First-principles data

amorphous SiO2 with 4.1 OH per nm², reaction [C2HN3]H* + RuO4 → [C2HN3]ORuO2(OH)* at a full inhibitor layer of 1,2,4-triazole (bound by triazole + OH* → C2H2N3* + H2O; 3.4 per nm²), 1.45 nm² cell, gas at 10 Pa by transition-state theory on r²SCAN+rVV10 (remark: not checked against measurements; one patch of a glass that a learned potential made; the slab has a lower form; with estimated vibrations) -> Arrhenius activation energy at 250 °C, relative to the adsorbed state 1.09 eV, log10 of the frequency factor for reaction of the adsorbed molecule in s⁻¹ at 250 °C 11.7, log10 k_fwd (k_fwd in s⁻¹, adsorbed reactant) at 250 °C 1.2, log10 of the rate constant of the reverse reaction in s⁻¹ at 250 °C -8.7, log10 of the probability of reaction per gas-surface collision at 250 °C -10.1